Calculated properties

crystal	case	method	remark	anisotropic component (A∥ − A_iso)/2 of the ⁹¹Zr hyperfine tensor [MHz]
m-zirconium dioxide	Cd on the Zr site, charge -1, spin 1/2, about C1 symmetry, nucleus: Zr with 7 O at 2.10 to 2.17 Å, 2.1 Å from the atom with the most spin	PBEsol on HSE06 geometries	this charge is never the stable one; the isotropic part lacks core polarization	-0.24